Computed values

Calculations on V2MoMn (Fm-3m) with GGA-PBEsol yield a C44 of 84.59 GPa, a Poisson's ratio (Voigt–Reuss–Hill average) of 0.308, a polycrystalline longitudinal elastic wave velocity v_l of 6.920 km s⁻¹, a polycrystalline shear wave velocity of 3.643 km s⁻¹ and a Θ_D (elastic) of 519.3 K. Calculations on intermetallic Ag8Al (No. 139) with EAM (force field) yield a C44 of 44.54 GPa, a Poisson's ratio (Voigt–Reuss–Hill average) of 0.364, a polycrystalline longitudinal elastic wave velocity v_l of 3.801 km s⁻¹, a polycrystalline shear wave velocity of 1.756 km s⁻¹ and a Θ_D (elastic) of 229.1 K. Calculations on Ba2AuO2Cl (No. 166) with r²SCAN yield a C44 of 12.27 GPa, a Poisson's ratio (Voigt–Reuss–Hill average) of 0.359, a polycrystalline longitudinal elastic wave velocity v_l of 3.379 km s⁻¹, a polycrystalline shear wave velocity of 1.583 km s⁻¹ and a Θ_D (elastic) of 179.1 K. Calculations on intermetallic TaAl6 (No. 139) with MACE-MPA-0 (machine-learned potential) yield a C44 of 27.33 GPa, a Poisson's ratio (Voigt–Reuss–Hill average) of 0.376, a polycrystalline longitudinal elastic wave velocity v_l of 5.384 km s⁻¹, a polycrystalline shear wave velocity of 2.404 km s⁻¹ and a Θ_D (elastic) of 316.9 K. With GFN1-xTB (tight binding), we obtain for Ga5NP4 (I-4) a C44 of 51.45 GPa, a maximum zone-centre phonon frequency ω_max of the modelled cell of 364.8 cm^-1, a Poisson's ratio (Voigt–Reuss–Hill average) of 0.262, a Vickers hardness H_V from an empirical formula of 6.107 GPa, a polycrystalline longitudinal elastic wave velocity v_l of 5.620 km s⁻¹ and a polycrystalline shear wave velocity of 3.194 km s⁻¹. Calculations on Cr2Hf2C3 (chromium hafnium carbide) (No. 160) with SevenNet-l3i5 (machine-learned potential) (remark: doubtful: it relaxed to a cell whose proportions differ from the given one's by over 8%) yield a C44 of 106.2 GPa and a Poisson's ratio (Voigt–Reuss–Hill average) of 0.326. With MEAM (force field), we obtain for intermetallic Pt4Cu5 (No. 139) a C44 of 64.79 GPa, a Poisson's ratio (Voigt–Reuss–Hill average) of 0.372, a polycrystalline longitudinal elastic wave velocity v_l of 4.035 km s⁻¹, a polycrystalline shear wave velocity of 1.821 km s⁻¹ and a Θ_D (elastic) of 257.6 K. Calculations on BiBr3 (bismuth bromide) (No. 148) with DFT-LDA yield a C44 of 10.26 GPa and a Poisson's ratio (Voigt–Reuss–Hill average) of 0.303. Calculations on intermetallic W8Mo (No. 139) with PET-OMat-S (machine-learned potential) yield a C44 of 133.7 GPa, a Poisson's ratio (Voigt–Reuss–Hill average) of 0.291, a polycrystalline longitudinal elastic wave velocity v_l of 5.146 km s⁻¹, a polycrystalline shear wave velocity of 2.793 km s⁻¹ and a Θ_D (elastic) of 367.2 K. With EAM (force field), we obtain for Ag5Al4 (I4/mmm) a C44 of 41.35 GPa, a maximum zone-centre phonon frequency ω_max of the modelled cell of 260.4 cm^-1, a Poisson's ratio (Voigt–Reuss–Hill average) of 0.366, a polycrystalline longitudinal elastic wave velocity v_l of 4.512 km s⁻¹, a polycrystalline shear wave velocity of 2.077 km s⁻¹ and a Θ_D (elastic) of 272.5 K. Calculations on TaNb3Zn12 (P-6m2) with SevenNet-l3i5 (machine-learned potential) yield a C44 of 19.56 GPa, a maximum zone-centre phonon frequency ω_max of the modelled cell of 226.2 cm^-1 and a Poisson's ratio (Voigt–Reuss–Hill average) of 0.441. With SevenNet-0 (machine-learned potential), we obtain for FeRh2Al3 (P4/mmm) a C44 of 76.51 GPa, a Poisson's ratio (Voigt–Reuss–Hill average) of 0.361, a polycrystalline longitudinal elastic wave velocity v_l of 5.495 km s⁻¹, a polycrystalline shear wave velocity of 2.565 km s⁻¹ and a Θ_D (elastic) of 365.2 K. Calculations on intermetallic Pt3Ni5 (No. 123) with MACE-MPA-0 (machine-learned potential) yield a C44 of 117.3 GPa, a Poisson's ratio (Voigt–Reuss–Hill average) of 0.324, a polycrystalline longitudinal elastic wave velocity v_l of 4.863 km s⁻¹, a polycrystalline shear wave velocity of 2.481 km s⁻¹ and a Θ_D (elastic) of 353.4 K. Calculations on intermetallic Mg3Sc3Pd2Au (No. 189) with PET-OMat-S (machine-learned potential) yield a C44 of 32.33 GPa, a Poisson's ratio (Voigt–Reuss–Hill average) of 0.405, a polycrystalline longitudinal elastic wave velocity v_l of 4.144 km s⁻¹, a polycrystalline shear wave velocity of 1.659 km s⁻¹ and a Θ_D (elastic) of 206.6 K. Calculations on Hf2TiSe6 (hafnium titanium selenide) (No. 162) with rVV10 yield a C44 of 11.44 GPa and a Poisson's ratio (Voigt–Reuss–Hill average) of 0.241. Calculations on Sr6Sn2O (strontium tin oxide) (No. 164) with GGA-PBEsol yield a C44 of 10.21 GPa, a Poisson's ratio (Voigt–Reuss–Hill average) of 0.255, a polycrystalline longitudinal elastic wave velocity v_l of 3.473 km s⁻¹, a polycrystalline shear wave velocity of 1.992 km s⁻¹ and a Θ_D (elastic) of 210.0 K. Calculations on MgLa2Zn (P4/mmm) with MACE-MPA-0 (machine-learned potential) yield a C44 of 32.59 GPa, a Poisson's ratio (Voigt–Reuss–Hill average) of 0.275, a polycrystalline longitudinal elastic wave velocity v_l of 3.558 km s⁻¹, a polycrystalline shear wave velocity of 1.983 km s⁻¹ and a Θ_D (elastic) of 214.4 K. Calculations on PbZnSeTe (No. 156) with PET-OMat-S+D3(BJ) (machine-learned potential) yield a C44 of 6.75 GPa and a Poisson's ratio (Voigt–Reuss–Hill average) of 0.314. Calculations on intermetallic HfTi2Mn8Zn (No. 156) with PET-OMat-S (machine-learned potential) yield a C44 of 59.65 GPa and a Poisson's ratio (Voigt–Reuss–Hill average) of 0.343. Calculations on intermetallic Mg2Y3 (No. 123) with MEAM (force field) yield a C44 of 29.59 GPa, a Poisson's ratio (Voigt–Reuss–Hill average) of 0.294, a polycrystalline longitudinal elastic wave velocity v_l of 4.411 km s⁻¹, a polycrystalline shear wave velocity of 2.380 km s⁻¹ and a Θ_D (elastic) of 260.8 K. With r²SCAN, we obtain for Mn4CoTe6 (manganese cobalt telluride) (No. 148) (remark: doubtful) a C44 of 19.75 GPa, a maximum zone-centre phonon frequency ω_max of the modelled cell of 177.5 cm^-1, a Poisson's ratio (Voigt–Reuss–Hill average) of 0.332, a polycrystalline longitudinal elastic wave velocity v_l of 3.527 km s⁻¹, a polycrystalline shear wave velocity of 1.768 km s⁻¹ and a Θ_D (elastic) of 202.6 K. With SevenNet-0+D3(BJ) (machine-learned potential), we obtain for Cs2MgMnF6 (P4/mmm) a C44 of 33.69 GPa, a maximum zone-centre phonon frequency ω_max of the modelled cell of 377.9 cm^-1, a Poisson's ratio (Voigt–Reuss–Hill average) of 0.285, a polycrystalline longitudinal elastic wave velocity v_l of 4.562 km s⁻¹, a polycrystalline shear wave velocity of 2.500 km s⁻¹ and a Θ_D (elastic) of 330.2 K. Calculations on intermetallic SrMg2Cu2Sn2 (No. 166) with PET-MAD-S 1.6 (machine-learned potential) yield a C44 of 29.25 GPa, a Poisson's ratio (Voigt–Reuss–Hill average) of 0.228, a polycrystalline longitudinal elastic wave velocity v_l of 4.232 km s⁻¹, a polycrystalline shear wave velocity of 2.511 km s⁻¹ and a Θ_D (elastic) of 294.3 K. With SevenNet-l3i5 (machine-learned potential), we obtain for Sr8Ir4CoPt3 (R3m) a C44 of 0.67 GPa, a maximum zone-centre phonon frequency ω_max of the modelled cell of 312.1 cm^-1, a mixing enthalpy with respect to R3m Sr2IrPt and R3m Sr2IrCo of -10.27 meV atom⁻¹ and a Poisson's ratio (Voigt–Reuss–Hill average) of 0.361. With SevenNet-l3i5 (machine-learned potential), we obtain for intermetallic Pt2SnBi (No. 187) a C44 of 28.13 GPa, a Poisson's ratio (Voigt–Reuss–Hill average) of 0.394, a polycrystalline longitudinal elastic wave velocity v_l of 3.359 km s⁻¹, a polycrystalline shear wave velocity of 1.403 km s⁻¹ and a Θ_D (elastic) of 167.4 K. With PET-MAD-S 1.6 (machine-learned potential), we obtain for intermetallic V4Ru4Ir5 (No. 87) a C44 of 186.1 GPa, a Poisson's ratio (Voigt–Reuss–Hill average) of 0.298, a polycrystalline longitudinal elastic wave velocity v_l of 5.466 km s⁻¹, a polycrystalline shear wave velocity of 2.930 km s⁻¹ and a Θ_D (elastic) of 406.2 K. With EAM (force field), we obtain for MoNi8 (I4/mmm) a C44 of 126.7 GPa, a Poisson's ratio (Voigt–Reuss–Hill average) of 0.321, a polycrystalline longitudinal elastic wave velocity v_l of 5.328 km s⁻¹, a polycrystalline shear wave velocity of 2.736 km s⁻¹ and a Θ_D (elastic) of 407.0 K. Calculations on GeGaSbSe (No. 156) with PET-OMAD-S+D3(BJ) (machine-learned potential) (remark: doubtful: it relaxed to a cell whose proportions differ from the given one's by over 8%) yield a C44 of 25.31 GPa and a Poisson's ratio (Voigt–Reuss–Hill average) of 0.244. With MACE-MPA-0 (machine-learned potential), we obtain for MnAg3Se4 (I-42m) a C44 of 12.57 GPa, a Poisson's ratio (Voigt–Reuss–Hill average) of 0.408, a polycrystalline longitudinal elastic wave velocity v_l of 3.341 km s⁻¹, a polycrystalline shear wave velocity of 1.317 km s⁻¹ and a Θ_D (elastic) of 149.6 K. With PET-OMat-S (machine-learned potential), we obtain for intermetallic CoPt (No. 129) a C44 of 106.4 GPa, a Poisson's ratio (Voigt–Reuss–Hill average) of 0.310, a polycrystalline longitudinal elastic wave velocity v_l of 4.568 km s⁻¹, a polycrystalline shear wave velocity of 2.399 km s⁻¹ and a Θ_D (elastic) of 336.4 K. With PET-OMat-S (machine-learned potential), we obtain for intermetallic V2MoAu (No. 129) a C44 of 39.53 GPa, a Poisson's ratio (Voigt–Reuss–Hill average) of 0.369, a polycrystalline longitudinal elastic wave velocity v_l of 4.762 km s⁻¹, a polycrystalline shear wave velocity of 2.171 km s⁻¹ and a Θ_D (elastic) of 294.5 K. Calculations on Sr4As2Te (No. 227) with HSE12 yield a C44 of 11.93 GPa and a Poisson's ratio (Voigt–Reuss–Hill average) of 0.379.